DFT results

[rev-vdW-DF2//r²SCAN+rVV10] bare W(110), inhibitor layer of tris(dimethylamino)(methyl)silane (bound by SiMe(NMe2)3 → SiC5H15N2* + C2H6N*), 1.48 nm² cell (remark: r2SCAN+rVV10 missed its lab check on layers' densities and losses): reaction energy per added molecule from 0 to 0.7 per nm² = -3.51 eV, reaction energy per added molecule from 0.7 to 1.3 per nm² = -2.26 eV, reaction energy per added molecule from 1.3 to 2 per nm² = 4.11 eV
[r²SCAN+rVV10] methylated a-SiO₂ representing SiOCH, with surface densities of 2.8 nm⁻² for Si-CH₃ and 1.4 nm⁻² for OH, inhibitor layer of butylamine (bound by BuNH2 + OH* → C4H10N* + H2O), simulation cell cross-section 1.45 nm² (remark: this method missed its lab check on layers' densities and losses; another form might fill its gaps; one patch of a glass that a learned potential made; the slab may have a lower form; this layer may not form): reaction energy per added molecule from 0 to 0.7 per nm² = 0.10 eV, reaction energy per added molecule from 0.7 to 1.4 per nm² = 1.20 eV
[rev-vdW-DF2] bare α-Al2O3(0001), ordered monolayer of the thiol C6HF5S (R-SH → RS* + H*, R = pentafluorophenyl, H* on a surface anion) (remark: not checked against measurements; a small difference, which magnifies errors): energy change per molecule added on taking the packing density from 2.56 to 3.41 per nm² (negative if energy is released) = -1.4 eV
[rev-vdW-DF2] bare monoclinic ZrO2(-111), ordered monolayer of the amine C4H11N (R-NH2 → RNH2*, R = butyl) (remark: not checked against measurements; a small difference, which magnifies errors): energy change per molecule added on taking the packing density from 2.25 to 4.51 per nm² (negative if energy is released) = -1.0 eV
[HSE06-D3(BJ)//r²SCAN+rVV10] hydroxylated (0001) surface of hexagonal La₂O₃ with 10.0 OH groups per nm², inhibitor layer of aniline (bound by aniline + OH* → C6H6N* + H2O), simulation cell cross-section 1.20 nm² (remark: r2SCAN+rVV10 missed its lab check on layers' densities and losses; sensitive to the site; the full layer is unfavourable at 200 °C and 100 Pa; the slab has a lower form): reaction energy per added molecule from 2.5 to 3.3 per nm² = 0.49 eV, reaction energy per added molecule from 3.3 to 4.2 per nm² = 1.01 eV
[r²SCAN+rVV10 on rev-vdW-DF2 geometries] unfunctionalized Cu₂O(111), ordered monolayer of the thiol C11H22S (R-SH → RS* + H*, R = undec-10-enyl, H* on a surface anion) (remark: not checked against measurements; a non-stoichiometric surface may be more stable; a small difference, which magnifies errors; at one density or more, the molecules pull a cation off the surface, and may etch it; at one density or more, includes a rearrangement of the surface): energy change per molecule added on taking the packing density from 3.23 to 4.84 per nm² (negative if energy is released) = -2.4 eV
[optB88-vdW on rev-vdW-DF2 geometries] clean Mo(110), ordered monolayer of the alkyne C6H10 (R-C≡CH → RCC* + ½ H2, R = butyl) (remark: not checked against measurements; a small difference, which magnifies errors): energy change per molecule added on taking the packing density from 3.58 to 4.09 per nm² (negative if energy is released) = -2.8 eV, energy change per molecule added on taking the packing density from 4.09 to 4.77 per nm² (negative if energy is released) = -3.5 eV
[RPBE//r²SCAN+rVV10] clean Pt(111), inhibitor layer of bis(dimethylamino)dimethylsilane (bound by SiMe2(NMe2)2 → SiC6H17N2* + ½ H2), simulation cell cross-section 1.67 nm² (remark: r2SCAN+rVV10 missed its lab check on layers' densities and losses): reaction energy per added molecule from 0 to 0.6 per nm² = 0.84 eV
[r²SCAN+rVV10 on rev-vdW-DF2 geometries] clean Ru(0001), ordered monolayer of the amine C6H7N (R-NH2 → RNH2*, R = phenyl) (remark: not checked against measurements; a small difference, which magnifies errors; at one density or more, not every molecule is bonded to the surface): energy change per molecule added on taking the packing density from 3.97 to 4.54 per nm² (negative if energy is released) = 0.4 eV
[rev-vdW-DF2] clean Cu(111), ordered monolayer of the phosphonic acid C11H23O3P (R-PO(OH)2 → RPO3H* + ½ H2, R = undec-10-enyl) (remark: not checked against measurements; a small difference, which magnifies errors): energy change per molecule added on taking the packing density from 3.64 to 4.55 per nm² (negative if energy is released) = -2.2 eV, energy change per molecule added on taking the packing density from 4.55 to 5.21 per nm² (negative if energy is released) = -1.9 eV
[BEEF-vdW on rev-vdW-DF2 geometries] bare rutile TiO2(110), ordered monolayer of the thiol C4H10S (R-SH → RS* + H*, R = butyl, H* on a surface anion) (remark: not checked against measurements; sensitive to the slab's thickness; a small difference, which magnifies errors; at one density or more, protons moved, so the layer isn't quite the equation's product): energy change per molecule added on taking the packing density from 2.61 to 3.49 per nm² (negative if energy is released) = -1.0 eV
[rev-vdW-DF2//r²SCAN+rVV10] amorphous HfO2 with 6.7 OH per nm², inhibitor layer of HCOOH (bound by HCOOH + OH* → CHO2* + H2O), 1.19 nm² cell (remark: r2SCAN+rVV10 missed its lab check on layers' densities and losses; one patch of a glass that a learned potential made): reaction energy per added molecule from 5 to 5.9 per nm² = -0.04 eV, reaction energy per added molecule from 5.9 to 6.7 per nm² = 0.26 eV